Calculated properties

We ran rev-vdW-DF2 on Ta substituting for one Ir atom at a depth of 0.6 Å in Si-terminated IrSi(011) (axes b < a < c) (remark: this method missed its lab check on pure metals) and found that its substitution energy (Ta taken from solid Ta, Ir returned to solid Ir) is 1.27 eV and its segregation energy (from the like site 3.5 Å deep, negative if this site is favored) is 0.57 eV.